Simulation summary

- Nb-Pt compound NbPt2 in Immm: r2SCAN meta-GGA density 16.90 g/cm³, energy above competing phases -47 meV/atom, cohesive energy 6.68 eV/atom, states at Fermi level 0.54 per eV per atom
- Sr-Ni-Cu compound SrNi4Cu8 in I4/mmm: r2SCAN meta-GGA density 8.23 g/cm³, energy above competing phases 53 meV/atom, cohesive energy 3.95 eV/atom, states at Fermi level 0.52 per eV per atom
- BaGeS3 in P21/c: r2SCAN meta-GGA density 3.67 g/cm³, energy above competing phases 34 meV/atom, cohesive energy 4.26 eV/atom [experiment: BaGeS3 (orthorhombic): density 3.83 g/cm³ (calculated from X-ray cell)]
- Cu2CdSnTe3S in Cm: r2SCAN+rVV10 density 5.88 g/cm³, energy above competing phases 32 meV/atom, cohesive energy 3.25 eV/atom